Simulation summary

Compound; Space group; Method; Remark; Highest zone-center phonon [cm⁻¹]
W2AlC; P6_3/mmc, hexagonal; r2SCAN meta-GGA; without LO-TO splitting; 691